DFT results

Formula	Symmetry	Case	Functional	Remark	E_surf [J m⁻²]
GdCd7Zn8AsTe7Se8(010) surface	Cm, no. 8	-	r2SCAN+rVV10	-	0.5
ScReN3	Cmcm	(023) surface	r2SCAN meta-GGA	-	1.1
CsIr2B2(010) surface	Pmna, no. 53	-	r2SCAN+rVV10	-	0.1
Re2GaAlSi2(001) surface	P4mm, no. 99	-	r2SCAN meta-GGA	may be polar	2.0
Ca3Mg21Ti4O32(001) surface	Cmmm, no. 65	-	r2SCAN meta-GGA	-	0.8
Gd4Au2O9(011) surface	Pbcn, no. 60	-	r2SCAN meta-GGA	-	1.3
Sm6Os5Be7(30-32) surface	P6_3/mcm, no. 193	-	r2SCAN meta-GGA	-	1.3
Tc3CO(0001) surface	P-3m1, no. 164	-	GGA-PBEsol	-	0.0